YAu2 in I4/mmm by r2SCAN => shear modulus 39 GPa, Young's modulus 105 GPa
Y2AuTe in Cmcm by r2SCAN+rVV10 => shear modulus 34 GPa, Young's modulus 89 GPa
Ag16Cu8AuP7Se32 in P1 by r2SCAN => shear modulus 13 GPa, Young's modulus 35 GPa
Ba3N in P63/mcm, No. 193 by r2SCAN+rVV10 => shear modulus 6 GPa, Young's modulus 15 GPa
CuPd6Sc in Fm-3m, No. 225 by r2SCAN => shear modulus 44 GPa, Young's modulus 120 GPa
Rb2PrCl5 in Pnma by r2SCAN+rVV10 => shear modulus 12 GPa, Young's modulus 30 GPa
Al4CoFe3 in P4/mmm, No. 123 by PBEsol => shear modulus 114 GPa, Young's modulus 286 GPa
Pd3Te8 in R-3, No. 148 by r2SCAN+rVV10 => shear modulus 32 GPa, Young's modulus 83 GPa
Ru3Si in P4/mmm by PBEsol => shear modulus 184 GPa, Young's modulus 460 GPa
Pt12MnTa3 in Im-3m, No. 229 by r2SCAN => shear modulus 112 GPa, Young's modulus 296 GPa
VFe2Se3 in P21/m, No. 11 by r2SCAN => shear modulus 15 GPa, Young's modulus 36 GPa
Ti3NbGe2C2 in P3m1 by r2SCAN => shear modulus 103 GPa, Young's modulus 258 GPa